Calculated properties

DFT-r2SCAN predicts that an O atom (bonded to 1 Ga and 3 Zn; 3.91 Å from the defect) at an O vacancy holding one H (charge -1; as H on metal; the missing O was bonded to 2 Ga and 1 Zn; nearest metals Ga at 1.4 Å, Ga at 2.0 Å, Zn at 2.0 Å, Ga at 3.3 Å and Ga at 3.5 Å) in a-GaZnO (Ga:Zn = 1:1) (remark: not checked against measurements; a learned potential made the glass; metals trap two of the electrons; includes a lasting rearrangement of the glass; without the cell's charged background, about 0.2 eV higher per unit of positive charge; with the core hole its sign may differ) has an initial-state O 1s binding-energy shift (relative to its element's mean in the defect-free film) of 0.47 eV and an initial-state O 1s binding-energy shift (relative to the same atom without the defect) of -0.13 eV.
HSE06 ΔSCF on r²SCAN+rVV10 geometries gives a C atom (bonded to 3 H and Ga; one of 3 alike) of intact adsorbed GaMe3 on clean Ge(100)-p(2×2) with buckled dimers (adsorption density 0.78 nm⁻²) (remark: not checked against measurements; at best metastable, as a reacted form is lower) a core-level C 1s binding-energy shift (relative to C bonded to 3 H and Ga in gaseous GaMe3) of -2.22 eV.
DFT-r2SCAN gives an isolated [0001] wire in vacuum, 0.65 nm in diameter, of hexagonal Re (P6_3/mmc, #194) (10 atoms per period) (remark: this method missed its lab check on elements' work functions) a work function of 4.30 eV.
RPBE at r²SCAN's lattice predicts that N_O–V_In in cubic In2O3 (charge 0, C1 symmetry, local vibrational mode: the 2nd highest of 2, in a phonon gap) (remark: its lab check passed, but had no case like this; may lie within the host's longitudinal optical band) has a harmonic wavenumber of 267 cm-1.
DFT-HSE06 gives C on Si's site next to Ge on Si's site in β-Si3N4 (P63/m) (charge -1, spin 1/2, about C1 symmetry, nucleus: N with 1 C at 1.44 Å and 2 Si at 1.75 to 1.76 Å, 1.44 Å from the atom with the most spin) an isotropic ¹⁴N hyperfine coupling a of -3.59 MHz, an axial ¹⁴N hyperfine coupling b (A∥ = a + 2b) of 2.89 MHz, a quadrupole coupling eQVzz/h of ¹⁴N of -3.40 MHz, a field-gradient asymmetry η of 0.86, a net spin on the atom (in its Voronoi cell) of 0.055 electrons and a net s spin on the atom (in its PAW sphere) of -0.001 electrons.
RPBE//r²SCAN+rVV10 predicts that the reaction Ni(CO)3* → Ni(CO)3(g) at the added Ni atom (originally bonded to 3 Ni) on Ni(111) with an adatom (1.30 nm² cell) (remark: not checked against measurements; a ligand lies nearer to the terrace than to the adatom; a state may be metastable) has a desorption energy of the etch product of 1.01 eV.
DFT-r2SCAN predicts that the Ga2In≡As• dangling-bond center near the Al2O3/In0.5Ga0.5As(110) interface (1.0 Å into the In0.5Ga0.5As from interface 1, the upper (110) face of In0.5Ga0.5As against Al2O3, total charge 0, reaction: As• + H2O → As-OH + H) (remark: one path at one site in one model; the released atom ends up bonded, not free; an end point may not be fully relaxed; not checked against measurements) has an energy of the final state relative to the neutral dangling bond alone and H2O in the gas of 1.00 eV.
DFT-HSE06 gives Al on Zr's site next to Y on Zr's site in HfZrO4 (Pc) (polar orthorhombic phase, Hf and Zr in alternate (001) planes, charge -1, spin 1/2, about C1 symmetry, nucleus: Zr with 7 O at 2.06 to 2.25 Å, 3.6 Å from the atom with the most spin) (remark: this charge is never the stable one; the isotropic part is numerically unsure by about 3 MHz; the isotropic part lacks core polarization) an isotropic ⁹¹Zr hyperfine coupling a of 4.60 MHz.
PBE0-D3(BJ)/SMD//B3LYP-D4 predicts that the aqueous cleavage of the Ge-Ge bond of GeH-Ge at a corner of a ten-atom cage cut from germanium and capped with H, as on a (111) face (a cluster model of germanium) by F⁻ (3 further explicit waters, etchant at 1 mol/L, direct path with no adduct) (remark: this method missed its lab check; the change with temperature is unreliable; ωB97M-V's barriers for Ge and SiGe are far above those from measured etch rates) has a log10 of the Eyring rate per bond in s⁻¹ (80 °C, 1 mol/L of etchant) of -13.5.
PBEsol ΔSCF on r²SCAN geometries predicts that Ca_Hf–S_O in monoclinic HfO2 (P2_1/c, #14) (charge -2, on the O site with 3 Hf at 2.04 to 2.14 Å, atom: Ca with 6 O at 2.20 to 2.43 Å and 1 S at 2.70 Å, part of the defect) (remark: such values missed their lab check, which had only other elements) has a core-level Ca 2p binding-energy shift (relative to Ca on Hf's site at charge -2) of 0.10 eV.
binary-encounter-Bethe (BEB) theory on G0W0 levels//ωB97X-D3(BJ) predicts that gaseous SiCl3(dmae) (name: trichloro(2-dimethylaminoethoxy)silane) (remark: not checked against measurements) has a total electron-impact ionization cross section at 70 eV of 28.0 Å², a total electron-impact ionization cross section at 100 eV of 27.2 Å², a total electron-impact ionization cross section at 200 eV of 21.5 Å², a total electron-impact ionization cross section at 500 eV of 12.5 Å² and a total electron-impact ionization cross section at 1000 eV of 7.56 Å².
ωB97X-D3(BJ) predicts that the gas-phase Nb(CH3)Cl4 + Al(CH3)3 ligand-exchange product complex before dissociation into Nb(CH3)2Cl3 and Al(CH3)2Cl (calculated as a singlet) has a Al-Cl distance (bond that the reaction forms) of 2.28 Å and a Al-Cl Mayer bond order (bond that the reaction forms) of 0.62.
DLPNO-CCSD(T)/CBS//B3LYP-D4 plus ωB97M-V/SMD solvation predicts that the aqueous Si(OSiH3)(OH)2-OSiH3 + HF2⁻ reaction (Si–O cleavage, SiO2 cluster model) (explicit solvation by 2 further H2O, 1 mol dm⁻³ etchant, by an associative mechanism) (remark: this method missed its lab check; in ωB97M-V/SMD it lies below a neighboring minimum, so is no barrier from that side) has a Gibbs energy of the second transition state relative to the separated reactants (H transfer, 25 °C) of 35.0 kJ/mol.
r²SCAN molecular dynamics gives one impact of a neutral 25 eV Xe atom on 1L-WSe2 (polar angle 0°, impact parameter 0.51 Å relative to the outermost Se and 1.48 Å relative to W 1.7 Å below the top, 0 K, depth referenced to the highest host atom (negative above)) (remark: one trajectory, not a mean) a depth of the projectile (at 1.3 fs) of -4.22 Å, a depth of the projectile (at 11.6 fs) of -3.60 Å, a depth of the projectile (at 22.3 fs) of -2.95 Å, a depth of the projectile (at 33.4 fs) of -2.30 Å, a depth of the projectile (at 46.1 fs) of -1.67 Å and a depth of the projectile (at 49.3 fs) of -1.55 Å.
r²SCAN on r²SCAN+rVV10 geometries gives the reaction Si-C + CH3OH → Si-OCH3 + H-C of one molecule with one Si-C bond in SiBCN glass (H atomic fraction 8%, model stoichiometry Si28B24N54C8H10) (for one representative 1.9 Å Si–C bond, attacked Si coordinated by 2 N and 2 C, leaving C by 2 B and 2 Si, at 95°, 115° and 130° to the breaking bond) (remark: the same calculation in r2SCAN+rVV10 missed its lab check on reaction energies; the glass is a bond-switching model; other bonds change too; this glass's gap and easiest reactions may be those of defects; the attacked bond doesn't fully break) a reaction energy (from the free gas and the empty glass, negative if favourable) of 2.92 eV.
DD-PBE0 on HSE06 geometries gives Fe on Ga's site next to S on N's site in wurtzite GaN (P63mc) (charge +1, spin 5/2, about C3v symmetry, nucleus: Fe with 3 N at 1.93 Å and 1 S at 2.29 Å, part of the defect and with the most spin) a net spin on the atom (in its Voronoi cell) of 4.001 electrons.